C$_{12}$H$_{17}$ClN$_{2}$OS (P$\bar{1}$, no. 2) by r2SCAN+rVV10 -> 2p-projected electron count per C site in the occupied bands 2.8, occupied C 2p band centre relative to the VBM -5.21 eV, 1s-projected electron count per H site in the occupied bands 0.6, occupied H 1s band centre relative to the VBM -5.69 eV, 2p-projected electron count per O site in the occupied bands 4.7, occupied O 2p band centre relative to the VBM -5.20 eV
Th4Sb3N4 (Amm2) by r²SCAN -> 6d-projected electron count per Th site in the occupied bands 1.9, Th 6d-band center vs. E$_{F}$ (occupied states) -3.09 eV, 5f-projected electron count per Th site in the occupied bands 0.6, Th 5f-band center vs. E$_{F}$ (occupied states) -2.05 eV, 5s-projected electron count per Sb site in the occupied bands 1.7, Sb 5s-band center vs. E$_{F}$ (occupied states) -8.98 eV
Hf$_{2}$ZrIn$_{3}$ (Cmmm, no. 65) by r²SCAN -> 5p-projected electron count per In site in the occupied bands 2.3, In 5p-band center vs. E$_{F}$ (occupied states) -3.06 eV
TcO$_{2}$ (P2$_{1}$/c, no. 14) by r²SCAN -> 4d-projected electron count per Tc site in the occupied bands 4.8, occupied Tc 4d band centre relative to the VBM -4.19 eV, 2p-projected electron count per O site in the occupied bands 4.9, occupied O 2p band centre relative to the VBM -5.20 eV
Cu$_{4}$Ag (P4/nmm, no. 129) by r²SCAN -> 3d-projected electron count per Cu site in the occupied bands 9.8, Cu 3d-band center vs. E$_{F}$ (occupied states) -2.93 eV, 4d-projected electron count per Ag site in the occupied bands 9.9, Ag 4d-band center vs. E$_{F}$ (occupied states) -5.08 eV
Ca$_{2}$La$_{2}$RhPt$_{2}$ (C2/m, no. 12) by r²SCAN -> 5d-projected electron count per Pt site in the occupied bands 9.2, Pt 5d-band center vs. E$_{F}$ (occupied states) -3.05 eV
ScGa2Al (P4/mmm) by r²SCAN -> 3p-projected electron count per Al site in the occupied bands 2.0, Al 3p-band center vs. E$_{F}$ (occupied states) -4.10 eV
BiCuIrO$_{6}$ (Pc, no. 7) by r2SCAN+U -> 6s-projected electron count per Bi site in the occupied bands 1.2, occupied Bi 6s band centre relative to the VBM -9.28 eV, 6p-projected electron count per Bi site in the occupied bands 1.1, occupied Bi 6p band centre relative to the VBM -5.03 eV, 3d-projected electron count per Cu site in the occupied bands 9.1, occupied Cu 3d band centre relative to the VBM -3.82 eV
Hf$_{4}$Ru$_{5}$In (P4/mmm, no. 123) by r²SCAN -> 5d-projected electron count per Hf site in the occupied bands 2.8, Hf 5d-band center vs. E$_{F}$ (occupied states) -2.75 eV, 4d-projected electron count per Ru site in the occupied bands 7.4, Ru 4d-band center vs. E$_{F}$ (occupied states) -2.38 eV, 5s-projected electron count per In site in the occupied bands 1.0, In 5s-band center vs. E$_{F}$ (occupied states) -6.45 eV
FePd$_{8}$Au$_{2}$ (C2/m, no. 12) by r²SCAN -> 3d-projected electron count per Fe site in the occupied bands 6.3, Fe 3d-band center vs. E$_{F}$ (occupied states) -4.16 eV, 4d-projected electron count per Pd site in the occupied bands 9.3, Pd 4d-band center vs. E$_{F}$ (occupied states) -2.53 eV, 5d-projected electron count per Au site in the occupied bands 9.7, Au 5d-band center vs. E$_{F}$ (occupied states) -4.09 eV
Hg$_{2}$MoO$_{3}$(SeO$_{3}$) (Pbcm, no. 57) by r²SCAN -> 5d-projected electron count per Hg site in the occupied bands 9.9, occupied Hg 5d band centre relative to the VBM -4.94 eV, 4d-projected electron count per Mo site in the occupied bands 3.4, occupied Mo 4d band centre relative to the VBM -4.49 eV, 4p-projected electron count per Se site in the occupied bands 2.1, occupied Se 4p band centre relative to the VBM -5.08 eV
SrMnPtO$_{6}$ (P312, no. 149) by r²SCAN -> 3d-projected electron count per Mn site in the occupied bands 4.8, occupied Mn 3d band centre relative to the VBM -3.49 eV, 5d-projected electron count per Pt site in the occupied bands 7.1, occupied Pt 5d band centre relative to the VBM -5.00 eV, 2p-projected electron count per O site in the occupied bands 4.9, occupied O 2p band centre relative to the VBM -3.06 eV
Y$_{2}$Co$_{5}$Si$_{4}$ (Fmmm, no. 69) by r²SCAN -> 4d-projected electron count per Y site in the occupied bands 2.2, Y 4d-band center vs. E$_{F}$ (occupied states) -2.72 eV, 3d-projected electron count per Co site in the occupied bands 8.0, Co 3d-band center vs. E$_{F}$ (occupied states) -2.15 eV, 3p-projected electron count per Si site in the occupied bands 2.9, Si 3p-band center vs. E$_{F}$ (occupied states) -3.99 eV
BaAlGe (P63/mmc) by r²SCAN -> 4p-projected electron count per Ge site in the occupied bands 3.5, Ge 4p-band center vs. E$_{F}$ (occupied states) -2.73 eV
KI4Br (P-1) by r2SCAN+rVV10 -> 3p-projected electron count per K site in the occupied bands 6.0, occupied K 3p band centre relative to the VBM -13.04 eV, 5p-projected electron count per I site in the occupied bands 5.1, occupied I 5p band centre relative to the VBM -1.64 eV, 4p-projected electron count per Br site in the occupied bands 5.4, occupied Br 4p band centre relative to the VBM -1.87 eV
CaBi$_{2}$F$_{8}$ (C2/m, no. 12) by r²SCAN -> 6s-projected electron count per Bi site in the occupied bands 1.9, occupied Bi 6s band centre relative to the VBM -7.06 eV, 6p-projected electron count per Bi site in the occupied bands 0.9, occupied Bi 6p band centre relative to the VBM -4.11 eV, 2p-projected electron count per F site in the occupied bands 5.7, occupied F 2p band centre relative to the VBM -2.71 eV
LiVSeS (P6$_{3}$mc, no. 186) by r²SCAN -> 3d-projected electron count per V site in the occupied bands 3.8, occupied V 3d band centre relative to the VBM -2.00 eV, 4p-projected electron count per Se site in the occupied bands 4.7, occupied Se 4p band centre relative to the VBM -3.42 eV, 3p-projected electron count per S site in the occupied bands 4.8, occupied S 3p band centre relative to the VBM -3.78 eV
Sr$_{3}$Ag$_{9}$Al$_{2}$ (Immm, no. 71) by r²SCAN -> 4d-projected electron count per Ag site in the occupied bands 9.9, Ag 4d-band center vs. E$_{F}$ (occupied states) -4.98 eV, 3p-projected electron count per Al site in the occupied bands 2.7, Al 3p-band center vs. E$_{F}$ (occupied states) -2.62 eV
Sr$_{3}$(AsO$_{4}$)$_{2}$ (R$\bar{3}$m, no. 166) by r²SCAN -> 4s-projected electron count per As site in the occupied bands 0.5, occupied As 4s band centre relative to the VBM -7.47 eV, 4p-projected electron count per As site in the occupied bands 1.2, occupied As 4p band centre relative to the VBM -4.05 eV, 2p-projected electron count per O site in the occupied bands 5.1, occupied O 2p band centre relative to the VBM -1.74 eV
Ti$_{2}$MoRh$_{9}$ (P4/mmm, no. 123) by r²SCAN -> 3d-projected electron count per Ti site in the occupied bands 2.7, Ti 3d-band center vs. E$_{F}$ (occupied states) -2.43 eV, 4d-projected electron count per Mo site in the occupied bands 5.0, Mo 4d-band center vs. E$_{F}$ (occupied states) -3.37 eV, 4d-projected electron count per Rh site in the occupied bands 8.2, Rh 4d-band center vs. E$_{F}$ (occupied states) -3.00 eV
Ag2SnGeSe4 (Pmn21) by r2SCAN+rVV10 -> 4d-projected electron count per Ag site in the occupied bands 9.9, occupied Ag 4d band centre relative to the VBM -3.37 eV, 5s-projected electron count per Sn site in the occupied bands 1.8, occupied Sn 5s band centre relative to the VBM -5.84 eV, 5p-projected electron count per Sn site in the occupied bands 1.8, 4s-projected electron count per Ge site in the occupied bands 1.3
Cs$_{6}$GaSb$_{3}$ (P2$_{1}$/m, no. 11) by r2SCAN+rVV10 -> 5p-projected electron count per Cs site in the occupied bands 6.0, occupied Cs 5p band centre relative to the VBM -9.91 eV, 4s-projected electron count per Ga site in the occupied bands 1.2, occupied Ga 4s band centre relative to the VBM -6.17 eV, 4p-projected electron count per Ga site in the occupied bands 2.1, 5s-projected electron count per Sb site in the occupied bands 1.7
La$_{3}$Mg$_{3}$In$_{8}$ (Immm, no. 71) by r²SCAN -> 5p-projected electron count per In site in the occupied bands 2.3, In 5p-band center vs. E$_{F}$ (occupied states) -2.75 eV
rhombohedral strontium lead uranium sulfide SrPb2US6 (R3) by r2SCAN+rVV10 -> 3p-projected electron count per S site in the occupied bands 4.6, occupied S 3p band centre relative to the VBM -1.74 eV
In3Se (Imma) by r2SCAN+rVV10 -> 5s-projected electron count per In site in the occupied bands 1.3, In 5s-band center vs. E$_{F}$ (occupied states) -5.00 eV, 5p-projected electron count per In site in the occupied bands 1.7, 4p-projected electron count per Se site in the occupied bands 4.4, Se 4p-band center vs. E$_{F}$ (occupied states) -3.55 eV
NiPt$_{2}$O$_{2}$(AsO$_{4}$) (C2/c, no. 15) by r2SCAN+U -> 3d-projected electron count per Ni site in the occupied bands 8.2, Ni 3d-band center vs. E$_{F}$ (occupied states) -3.70 eV, 5d-projected electron count per Pt site in the occupied bands 7.8, Pt 5d-band center vs. E$_{F}$ (occupied states) -3.82 eV, 4s-projected electron count per As site in the occupied bands 1.3, As 4s-band center vs. E$_{F}$ (occupied states) -8.25 eV
Ti$_{10}$CoSnSb$_{4}$ (I422, no. 97) by r²SCAN -> 3d-projected electron count per Ti site in the occupied bands 3.0, Ti 3d-band center vs. E$_{F}$ (occupied states) -1.39 eV, 3d-projected electron count per Co site in the occupied bands 7.7, Co 3d-band center vs. E$_{F}$ (occupied states) -2.30 eV, 5s-projected electron count per Sn site in the occupied bands 1.4, Sn 5s-band center vs. E$_{F}$ (occupied states) -8.45 eV
LaAgTe$_{2}$ (P2$_{1}$/c, no. 14) by r2SCAN+rVV10 -> 4d-projected electron count per Ag site in the occupied bands 9.9, occupied Ag 4d band centre relative to the VBM -4.44 eV, 5d-projected electron count per La site in the occupied bands 1.9, 4f-projected electron count per La site in the occupied bands 0.2, occupied La 4f band centre relative to the VBM -1.43 eV, 5s-projected electron count per Te site in the occupied bands 1.7
C$_{12}$H$_{12}$CdCl$_{2}$N$_{4}$ (P$\bar{1}$, no. 2) by r2SCAN+rVV10 -> 4d-projected electron count per Cd site in the occupied bands 10, occupied Cd 4d band centre relative to the VBM -7.01 eV, 2p-projected electron count per C site in the occupied bands 2.8, occupied C 2p band centre relative to the VBM -4.74 eV, 2p-projected electron count per N site in the occupied bands 3.6, occupied N 2p band centre relative to the VBM -5.21 eV
Cs2In2As2O7 (Imm2) by r²SCAN -> 4s-projected electron count per As site in the occupied bands 1.2, occupied As 4s band centre relative to the VBM -6.75 eV, 4p-projected electron count per As site in the occupied bands 1.8, occupied As 4p band centre relative to the VBM -3.38 eV, 2p-projected electron count per O site in the occupied bands 5.0, occupied O 2p band centre relative to the VBM -2.40 eV
Y$_{4}$CuGa$_{12}$ (Im$\bar{3}$m, no. 229) by r²SCAN -> 4d-projected electron count per Y site in the occupied bands 2.3, Y 4d-band center vs. E$_{F}$ (occupied states) -2.86 eV, 3d-projected electron count per Cu site in the occupied bands 9.7, Cu 3d-band center vs. E$_{F}$ (occupied states) -3.92 eV, 4s-projected electron count per Ga site in the occupied bands 1.1, Ga 4s-band center vs. E$_{F}$ (occupied states) -6.47 eV
NbO$_{2}$ (I4$_{1}$/a, no. 88) by r²SCAN -> 4d-projected electron count per Nb site in the occupied bands 2.8, occupied Nb 4d band centre relative to the VBM -4.50 eV, 2p-projected electron count per O site in the occupied bands 4.9, occupied O 2p band centre relative to the VBM -5.04 eV